r2SCAN ΔSCF on r2SCAN+rVV10 geometries predicts that a surface Zr atom (bonded to 8 O; 1.9 Å below the adsorbate-free surface's top heavy atom) beside intact adsorbed SiMe3(OEt) on hydroxylated (1̄11) face of monoclinic-phase ZrO₂ bearing 4.5 bridging OH groups per square nanometer (adsorbate coverage of 0.75 per nm²) (remark: its lab check passed, but had no case like this; its calibration, in a metal, may not carry over; a bond of the surface opens; less sure for a transition metal in a compound) has a Zr 3d5/2 binding energy (referenced to the vacuum level of the adsorbate-free surface, calibrated to one measured line) of 186.26 eV.
PBEsol on HSE06 geometries gives a complex of C on the N site and C on the N site (CN–CN) in 2H-aluminium nitride (charge -1, spin 1/2, about Cs symmetry, nucleus: Al with 3 N at 1.90 to 1.91 Å and 1 C at 1.91 Å, 3.63 Å from the atom with the most spin, mean of 2 alike) a ²⁷Al quadrupolar coupling constant of -7.77 MHz and a spin density integrated over the atom's Voronoi cell of 0.004 electrons.
ωB97M-V//r2SCAN+rVV10 predicts that the etch step CH3Cl(g) → CH3 (on 1 S) + Cl (on 1 Zn) (CH3Cl breaking its C-Cl bond) on clean zb ZnS(110) slab (1.22 nm² supercell) (remark: not checked against measurements) has a reactant adsorption energy before reaction (negative means binding) of -0.58 eV and a reaction energy referenced to the separated reactants of -0.56 eV.
HSE06 ΔSCF on r2SCAN+rVV10 geometries gives a C atom (in a molecule with no bond to the surface; bonded to 3 H and Al; one of 3 alike) of intact adsorbed Al2Me6 on (0001)-oriented α-Al₂O₃ with its surface hydroxylated to 15.3 bridging OH per nm² (adsorbate coverage of 0.73 per nm²) (remark: not checked against measurements; partly dissociated, with a bond stretched by over 18%) a core-level C 1s binding-energy shift (relative to C bonded to 3 H and Al in gaseous Al2Me6) of -1.83 eV.
r2SCAN gives an unsupported (010) film with a thickness of 3.09 nm, made of orthorhombic titanium disilicide (space group Fddd) (a < b < c, 45 atomic layers, both surfaces Si-terminated and cut 0.72 Å above the next Ti layer, T = 300 K, transport along [100], projected onto atomic spheres) a proportion of the total ballistic conductance G_bal in atomic plane 7 from the top (a plane of silicon) of 0.5 %, a proportion of the total ballistic conductance G_bal in atomic plane 8 from the top (a plane of titanium) of 5.0 %, a proportion of the total ballistic conductance G_bal in atomic plane 9 from the top (a plane of silicon) of 0.6 %, a proportion of the total ballistic conductance G_bal in atomic plane 10 from the top (a plane of silicon) of 0.6 %, a proportion of the total ballistic conductance G_bal in atomic plane 11 from the top (a plane of titanium) of 5.0 % and a proportion of the total ballistic conductance G_bal in atomic plane 12 from the top (a plane of silicon) of 0.5 %.
r2SCAN predicts that Al on Si's site next to Ga on Si's site in diamond cubic Si (space group Fd-3m) (net spin 0 μB at charge 0 and 1 μB at charge -1) (remark: such energies were too low in their lab check) has a photon energy of vertical emission on electron capture at charge 0, if radiative of 0.37 eV, a vertical defect-to-conduction-band transition energy, initial charge -1 of 0.64 eV, a vertical emission energy for recombination of a valence band hole with the defect in charge state -1 of 0.13 eV and an E_abs for hole photoemission to the valence band from q = 0 (vertical) of 0.41 eV.
RPBE gives a complex of C on the S site and F on the S site (CS–FS) in molybdenite (molybdenum(IV) sulfide) (space group P6₃/mmc) (2H polytype, lattice fixed to experiment, defect charge -1, point group Cs) an average C–Mo bond length over 3 bonds to the defect C of 1.982 Å and an average F–Mo bond length over 2 bonds to the defect F of 2.262 Å.
LAK ΔSCF on r2SCAN geometries gives an In atom (with a share of the trapped electrons; neighbours O at 2.06, 2.14, 2.26 and 2.35 Å; nearest metal Ga at 2.60 Å; 3.8 Å from the defect) at interstitial H (charge -1; as a hydroxyl; nearest metals Zn at 2.3 Å, Zn at 2.4 Å, Zn at 2.6 Å, Ga at 2.8 Å and Ga at 3.5 Å) in amorphous In-Ga-Zn oxide (In:Ga:Zn = 1:2:1) (remark: not checked against measurements; a learned potential made the glass; metals trap two of the electrons, and in HSE06 such forms are almost never as stable as charge +1; includes a lasting rearrangement of the glass; without the cell's charged background, about 0.2 eV higher per unit of positive charge) an In 3d XPS binding energy shift vs. the mean over In atoms in the defect-free film of -0.26 eV.
r2SCAN ΔSCF on r2SCAN+rVV10 geometries predicts that a Ga atom (in GaHO; bonded to O, and to 3 O of the surface) of the adsorbed product of the step O-H* + O-Ga(OH)2* → (O)2Ga(OH)* + H2O (earlier: GaMe3 binds at O-H and loses Me as CH4, then H2O replaces the grafted group's Me with OH, releasing CH4 (twice)) on surface-hydroxylated m-HfO₂(1̄11) (2.3 OH_t and 2.3 OH_br per nm²) (adsorbate coverage of 0.76 per nm²) (remark: not checked against measurements; the product may have lower forms) has a Ga 2p3/2 core-level shift (CLS) from gallium coordinated to 3 C in an isolated GaMe3 molecule of -0.23 eV, an initial-state Ga 2p3/2 binding energy shift vs. Ga bonded to 3 C in gas-phase GaMe3 of 0.69 eV and a gallium 2p3/2 core-level shift, final-state component, relative to Ga bonded to 3 C in gaseous trimethylgallium (TMGa) of -0.92 eV.
r2SCAN gives an additional Sb atom in organosilicate glass (SiCOH) containing one CH3 group for every three Si (net charge 0, mean of per-cell minimum-energy sites) (remark: this method missed its lab check; the glass is a bond-switching model) a shortest Sb–X distance (X = any atom) of 2.17 Å.
r2SCAN-D4//ωB97X-D3(BJ) gives the homogeneous gas-phase silylation step ZnCl₂ + Si₂Cl₆ → Zn(SiCl₃)Cl + SiCl₄ (remark: not checked against measurements) an enthalpy of activation at 298 K (singlet pathway, from separated reactants) of 139.4 kJ/mol.
optB86b-vdW on r2SCAN geometries predicts that Si migration by the vacancy mechanism in ScAl (space group Pm-3m) (on Al's site, paired with a vacancy of Al) (remark: not checked against measurements) has a vacancy–solute binding energy, positive for attraction of 0.28 eV.